{"compound": "hexagonal La2O3", "system": "O vacancy complexed with a Hf-for-La substitution, charge 0, spin 1/2, on the O site with 4 La at a mean 2.39 Å, about Cs symmetry, nucleus: La with 6 O at 2.34 to 2.76 Å, 3.86 Å from the atom with the most spin", "method": "HSE06 hybrid DFT", "remark": "hardly checked against measurements for such a metal; this charge is never the stable one; the orbital term is left out, and may be large; the isotropic part lacks core polarization", "eigenvalue of the ¹³⁹La hyperfine interaction tensor with the smallest absolute value [MHz]": 84.7, "intermediate-magnitude principal value of the ¹³⁹La hyperfine tensor [MHz]": 88.8, "largest-magnitude principal value of the ¹³⁹La hyperfine tensor [MHz]": 128}